Calculated properties

compound & space group & theory & result \\
\hline
Sc$_3$CoAl$_3$Ge$_2$ & P$\bar{6}$2m, hexagonal & DFT-r2SCAN & imaginary part of the dielectric constant due to interband transitions at 3 eV 19; imaginary part of the dielectric constant due to interband transitions at 5 eV 10 \\
Y$_4$ScAl$_5$ & P4/mmm, tetragonal & DFT-r2SCAN & imaginary part of the dielectric constant due to interband transitions at 3 eV 16; imaginary part of the dielectric constant due to interband transitions at 5 eV 4.4 \\
VNi$_6$ & R$\bar{3}$m, rhombohedral & DFT-r2SCAN & imaginary part of the dielectric constant due to interband transitions at 0.5 eV 134; imaginary part of the dielectric constant due to interband transitions at 0.75 eV 123; imaginary part of the dielectric constant due to interband transitions at 1 eV 87; imaginary part of the dielectric constant due to interband transitions at 1.25 eV 57; imaginary part of the dielectric constant due to interband transitions at 1.5 eV 47; imaginary part of the dielectric constant due to interband transitions at 2 eV 25 \\
Y2MgZrN & P4/mmm & DFT-r2SCAN & imaginary part of the dielectric constant due to interband transitions at 3 eV 11; imaginary part of the dielectric constant due to interband transitions at 5 eV 4.8 \\
Mg$_2$TiRh$_4$Ga & P4/mmm, tetragonal & DFT-r2SCAN & imaginary part of the dielectric constant due to interband transitions at 3 eV 17; imaginary part of the dielectric constant due to interband transitions at 5 eV 9.0 \\
SrNiIn$_2$ & Cmcm, orthorhombic & DFT-r2SCAN & imaginary part of the dielectric constant due to interband transitions at 3 eV 6.3; imaginary part of the dielectric constant due to interband transitions at 5 eV 5.2 \\
Sr2Pd6InSi & C2/m & DFT-r2SCAN & imaginary part of the dielectric constant due to interband transitions at 3 eV 10; imaginary part of the dielectric constant due to interband transitions at 5 eV 3.9 \\
Hf$_3$Sn & I4/mmm, tetragonal & DFT-r2SCAN & imaginary part of the dielectric constant due to interband transitions at 3 eV 15; imaginary part of the dielectric constant due to interband transitions at 5 eV 9.1 \\
TiCuAs$_2$ & P4/nmm, tetragonal & DFT-r2SCAN & imaginary part of the dielectric constant due to interband transitions at 0.5 eV 23; imaginary part of the dielectric constant due to interband transitions at 0.75 eV 32; imaginary part of the dielectric constant due to interband transitions at 1 eV 38; imaginary part of the dielectric constant due to interband transitions at 1.25 eV 33; imaginary part of the dielectric constant due to interband transitions at 1.5 eV 34; imaginary part of the dielectric constant due to interband transitions at 2 eV 24 \\
YMg3Au2 & Pmc21 & DFT-r2SCAN & imaginary part of the dielectric constant due to interband transitions at 0.5 eV 107; imaginary part of the dielectric constant due to interband transitions at 0.75 eV 65; imaginary part of the dielectric constant due to interband transitions at 1 eV 38; imaginary part of the dielectric constant due to interband transitions at 1.25 eV 31; imaginary part of the dielectric constant due to interband transitions at 1.5 eV 26; imaginary part of the dielectric constant due to interband transitions at 2 eV 17 \\
In$_5$Ga$_4$ & C2/m, monoclinic & DFT-r2SCAN & imaginary part of the dielectric constant due to interband transitions at 3 eV 6.9; imaginary part of the dielectric constant due to interband transitions at 5 eV 1.6 \\
MgZn3Ga & P21/m & DFT-r2SCAN & imaginary part of the dielectric constant due to interband transitions at 3 eV 13; imaginary part of the dielectric constant due to interband transitions at 5 eV 2.3 \\
YNi$_2$Al$_5$ & I4/mmm, tetragonal & DFT-r2SCAN & imaginary part of the dielectric constant due to interband transitions at 0.5 eV 61; imaginary part of the dielectric constant due to interband transitions at 0.75 eV 33; imaginary part of the dielectric constant due to interband transitions at 1 eV 18; imaginary part of the dielectric constant due to interband transitions at 1.25 eV 17; imaginary part of the dielectric constant due to interband transitions at 1.5 eV 16; imaginary part of the dielectric constant due to interband transitions at 2 eV 16 \\
Nb$_6$P$_2$N & C2/m, monoclinic & DFT-r2SCAN & imaginary part of the dielectric constant due to interband transitions at 0.5 eV 90; imaginary part of the dielectric constant due to interband transitions at 0.75 eV 54; imaginary part of the dielectric constant due to interband transitions at 1 eV 41; imaginary part of the dielectric constant due to interband transitions at 1.25 eV 31; imaginary part of the dielectric constant due to interband transitions at 1.5 eV 30; imaginary part of the dielectric constant due to interband transitions at 2 eV 26 \\
WMoNiB$_2$ & Imm2, orthorhombic & DFT-r2SCAN & imaginary part of the dielectric constant due to interband transitions at 0.5 eV 76; imaginary part of the dielectric constant due to interband transitions at 0.75 eV 52; imaginary part of the dielectric constant due to interband transitions at 1 eV 41; imaginary part of the dielectric constant due to interband transitions at 1.25 eV 35; imaginary part of the dielectric constant due to interband transitions at 1.5 eV 28; imaginary part of the dielectric constant due to interband transitions at 2 eV 27 \\
LaBiSe & P4/nmm, tetragonal & r2SCAN+rVV10 & imaginary part of the dielectric constant due to interband transitions at 0.5 eV 16; imaginary part of the dielectric constant due to interband transitions at 0.75 eV 9.6; imaginary part of the dielectric constant due to interband transitions at 1 eV 5.2; imaginary part of the dielectric constant due to interband transitions at 1.25 eV 3.7; imaginary part of the dielectric constant due to interband transitions at 1.5 eV 3.0; imaginary part of the dielectric constant due to interband transitions at 2 eV 5.1 \\